Calculated properties

a short-circuited metal-ferroelectric-metal capacitor with (001)-oriented Pca21 Hf0.5Zr0.5O2 and RuAl(110) electrodes (monodomain ordered-alloy ferroelectric 8 cation layers thick, CsCl-type RuAl constrained to its in-plane lattice, abrupt interfaces, polarization with respect to Fm-3m fluorite) was studied in r2SCAN+rVV10 (remark: this method missed its lab check; includes any change in the interface's bonding), where its change in the electron barrier on polarization switching (pointing away from the electrode minus toward it) equals -0.04 eV and its effective screening length equals -0.003 Å.
An O atom (bonded to 1 Ga and 2 Zn; 3.16 Å from the defect) at an O vacancy holding one H (charge +1; as H on metal; the missing O was bonded to 1 Ga and 3 Zn; nearest metals Zn at 2.0 Å, Zn at 2.0 Å, Ga at 2.1 Å, Zn at 2.1 Å and Ga at 3.2 Å) in amorphous ternary oxide containing gallium and zinc in a mole ratio of 1 to 1 was studied in HSE06 on r2SCAN geometries (remark: such values missed their lab check; a learned potential made the glass; the sign means little, as η is near 1), where its quadrupole coupling C_Q of ¹⁷O equals 4.86 MHz.
Within r2SCAN ΔSCF on r2SCAN+rVV10 geometries, a surface O atom (bonded to H and 3 La; donating an H bond to Br; 0.4 Å above the adsorbate-free surface's top heavy atom) beside reacted HBr (split into Br (on La) and H (on O)) on bare hexagonal La2O3(0001) surface (areal coverage of 0.83 per square nanometer) (remark: its lab check passed, but had no case like this; the substrate's O line converged slowly; other products may be lower; a little less sure, as it converged slowly) is found to have a core-level O 1s binding-energy shift (relative to the substrate's own line) of 2.51 eV and a final-state (screening) part of the O 1s shift (relative to the substrate's own line) of 1.26 eV.
the reaction NiCp2* → Ni(Cp)* + (Cp)* on Ni/Si-terminated NiSi(111) precovered with 2.6 N(CH3)2 per nm² (lateral cell area: 1.54 nm²) was studied in harmonic transition-state theory on rev-vdW-DF2 (remark: this method missed its lab check on clean surfaces' barriers; any barrier to entering the layer is left out; only an estimate, as no saddle converged; may be too fast, as any rise to the separated fragments isn't counted), where its log10 of the reaction probability per collision from the gas (300 °C, if the layer doesn't block it) equals -7.8.
Hf0.5Zr0.5O2 (polar orthorhombic, No. 29) doped with Ba and Nb on 6.25% and 12.5% of the cation sites respectively (stress-free, one Hf13Zr13Nb4Ba2O64 SQS, homogeneous ferroelectric reversal, oxygen shifting across the cation planes via the Pbcm phase) was studied in LDA (remark: not checked against measurements), where its switching barrier equals 82.0 meV per formula unit, its energy of the reversed state relative to the start, with the dopants left in place equals 2.2 meV per formula unit and its spontaneous polarization (half the charge switched along c) equals 61.9 μC/cm².
the reaction Ir(CH2CHCHCH2)(Cp)* → Ir(Cp)* + CH2CHCHCH2* on Ir(211) precovered with 7.7 O per nm² (lateral cell area: 1.82 nm²) was studied in harmonic transition-state theory on RPBE//rev-vdW-DF2 (remark: may be too fast, as any rise to the separated fragments isn't counted), where its log10 of the reaction probability per collision from the gas (300 °C, if the layer doesn't block it) equals -19.7.
Within RPBE, Zn_3 on F-terminated TiN(111), F filling every site of the next N layer (lowest-energy structure found, unreacted with the surface) (remark: the same calculation in r2SCAN+rVV10 missed its lab check; an idealized termination) is found to have a binding energy per atom against isolated adatoms (positive if bound) of 0.01 eV, an energy to detach one atom as an isolated adatom of 0.05 eV, an energy per atom relative to the bulk metal of 0.70 eV and a binding energy per atom against free atoms (positive if bound) of 0.04 eV.
cleavage of Si2Cl6* to 2 SiCl3* on Si-terminated NbSi2(10-12) at 3.3 N(CH3)2 nm⁻² precoverage (lateral cell area: 1.53 nm²) was studied in optB88-vdW//rev-vdW-DF2 (remark: the same calculation in rev-vdW-DF2 missed its lab check on clean surfaces' barriers; the surface itself rearranges; the layer rearranges into a higher form than its reference, and a lower one may exist; the search may have missed a lower arrangement of the layer; a lower path, on which other bonds change too, may exist; only an estimate, as no saddle converged), where its energy of the transition state relative to the gas-phase reactant equals 1.14 eV.
the gas-phase formation of Nb(PH2)Cl4 and HCl from NbCl5 and PH3 by protonolysis was studied in CCSD(T)//ωB97X-D3(BJ) (remark: the same calculation in ωB97M-V missed its lab check on transition metals' reaction enthalpies), where its reaction enthalpy at 298 K equals 59.8 kJ/mol.
Within transition-state theory on HSE06-D3(BJ)//r2SCAN+rVV10 with a ωB97M-V cluster correction, the etch step (*Ge)SiH(OH)2 + HF(g) + H2O(g) → *GeH + H2O(g) + SiHF(OH)2(g) (HF breaking the last Si-Ge back bond, with H2O as the proton's relay) on Ge(111) surface with each topmost Ge atom bonded to one H atom (1.25 nm² slab model) (remark: r2SCAN+rVV10 missed its lab check on barriers) is found to have a log10 of the rate constant of crossing the barrier in s⁻¹ (from the adsorbed state, 25 °C) of -6.2, a log10 of the rate constant of crossing the barrier in s⁻¹ (from the adsorbed state, 250 °C) of 1.3 and a log10 of the rate constant of crossing the barrier in s⁻¹ (from the adsorbed state, 600 °C) of 5.2.
Within PBEsol, F randomly substituted for Rh in Rh (rhodium metal) (Fm-3m, No. 225) (5.8 for every 100 atomic sites of the perfect crystal) (remark: many defects may have changed form on relaxing) is found to have a density of states at the Fermi level of 1.3 states/(eV atom).
Within r2SCAN molecular dynamics, the recoil ejection of Br from the surface of rearranged form of amorphous InGaZnO4 with OH, then modified (OH replaced by Br: 1.7 per nm²) (kick along the outward normal to the Br atom, which has 1 Br-Ga bond to the surface and lies 0.85 Å below the highest atom, 1.16 nm² cell at 0 K, one trajectory after a recoil of 5.108 eV) (remark: a learned potential made the glass) is found to have a gain in potential energy (at 14.8 fs) of 0.58 eV, a gain in potential energy (at 31.3 fs) of 1.48 eV, a gain in potential energy (at 49.3 fs) of 2.23 eV, a gain in potential energy (at 71.8 fs) of 2.92 eV, a gain in potential energy (at 98.8 fs) of 3.57 eV and a gain in potential energy (at 131.8 fs) of 3.85 eV.
The reaction Si-H* + Sb(OEt)3 → Si-Sb(OEt)2* + EtOH (ligand exchange on a hydrogen-ended surface) on 2×1-reconstructed Si(100) with each dimer atom terminated by one H (lateral cell area of 1.18 nm²) was studied in r2SCAN+rVV10, where its H-O distance at the transition state (a bond that the reaction forms) equals 1.11 Å, its Sb-Si distance at the transition state (a bond that the reaction forms) equals 3.66 Å, its Si-H distance at the transition state (a bond that the reaction breaks) equals 1.96 Å, its Sb-O distance at the transition state (a bond that the reaction breaks) equals 2.12 Å and its lower bound on the transition state's imaginary frequency equals 132 cm-1.
Within PBEsol, Mo_3 cluster on the clean m-ZrO2(-111) surface (lowest-energy structure found, unreacted with the surface) (remark: the same calculation in r2SCAN+rVV10 missed its lab check; a much lower form may have been missed; rests on an intact structure that is metastable against reacting with the surface; the flat form isn't level) is found to have a binding energy per atom against isolated adatoms (positive if bound) of 2.09 eV and an energy to detach one atom as an isolated adatom of 2.96 eV.
Within LAK with a full core hole on r2SCAN geometries, an O atom (neighbours In at 1.99 Å (which has 5 O), In at 2.07 Å (5 O), In at 2.11 Å (5 O)) in amorphous In-Zn oxide (In:Zn = 5:1) (defect-free, quenched sample 2, 1 eV broadening, energy scale calibrated to ZnO's measured peak) (remark: not checked against measurements; a learned potential made the glass) is found to have a peak cross-section of the O K-edge absorption (1st of 4 peaks) of 0.84 Mb, a peak cross-section of the O K-edge absorption (2nd of 4 peaks) of 0.64 Mb, a peak cross-section of the O K-edge absorption (3rd of 4 peaks) of 0.58 Mb and a peak cross-section of the O K-edge absorption (4th of 4 peaks) of 0.41 Mb.
Within HSE06 on r2SCAN geometries, an In atom (bonded to 5 O; 3.79 Å from the defect) at an O vacancy with one H 3.1 Å away (charge -1; as H on metal; the missing O was bonded to 4 In; the metals nearest to the vacant site are In at 1.7 Å, In at 1.9 Å, In at 2.2 Å, In at 3.1 Å and In at 3.7 Å) in amorphous indium gallium zinc oxide with an atomic ratio of In:Ga:Zn = 10:1:1 (remark: such values missed their lab check, which had only other elements; a learned potential made the glass; it may ionize in a larger cell; metals trap two of the electrons, and in HSE06 such forms are almost never as stable as charge +1) is found to have a quadrupole coupling C_Q of ¹¹⁵In of 198 MHz.